First-principles data

delta-TiN, (111) plane strained biaxially by -1% by PET-MAD-S 1.6 (machine-learned potential) → lowest ω_opt(Γ) (< 0 if imaginary) 544.6 1/cm
BaGa2SeSTe2 (space group Ama2) by PBEsol+D3(BJ) → m_h* (harmonic average over directions) 0.631 m_0
NbIrCo (space group P63/mmc) by HSE → calculated energy gap 0.00 eV
InGa3Sb4 (space group P-4m2) by r²SCAN → average volume per atom 30.4 Å^3/atom